Simulation summary

Q: What does RPBE give for B at the Σ9 (221)[1-10] symmetric tilt grain boundary in fcc Ir (1.13 solute atoms per nm²) (remark: the same calculation in r2SCAN missed its lab check)?
A: The minimum segregation energy over all sites, relative to the most stable bulk Ir site (negative if bound) is -1.55 eV.